| Crystal | Symmetry | Case | Functional | Remark | Surface formation energy [J m⁻²] |
|---|---|---|---|---|---|
| hexagonal NbIrSi | No. 189 | (10-10) slab | r²SCAN | - | 2.52 |
| orthorhombic Ca5Ge2As6 | No. 55 | (110) slab | r²SCAN | - | 0.71 |
| hexagonal YHf2B6 | No. 191 | (0001) slab | GGA-PBEsol | - | 2.97 |
| RbO3 | P21 | (101) surface | r²SCAN | - | 0.16 |
| monoclinic SrGa4O7 | No. 15 | (111) slab | r²SCAN+rVV10 | - | 1.16 |
| triclinic RhTe7Se32 | No. 1 | (001) slab | r²SCAN+rVV10 | perhaps lowered by a distortion | 0.22 |
| monoclinic SrLaO2(O2) | No. 8 | (11-1) slab | r²SCAN+rVV10 | - | 0.72 |
| K2Zn3Te4 | Ibam | (001) surface | r²SCAN+rVV10 | may be polar | 0.75 |
| monoclinic Sb3TeS6 | No. 11 | (10-2) slab | r²SCAN+rVV10 | perhaps lowered by a distortion | 0.21 |
| TiFe5 | Cmmm | (100) surface | r²SCAN | - | 2.39 |
| orthorhombic ZrFeCo | No. 74 | (110) slab | r²SCAN | - | 2.39 |
| In5Bi3 | I4/mcm | (310) surface | r²SCAN+rVV10 | - | 0.47 |